{"formula": "intermetallic Y2Ni3Ga4Al", "sg": "P-4m2, no. 115", "xc": "DFT (r2SCAN)", "bulk modulus B_0 [GPa]": 114}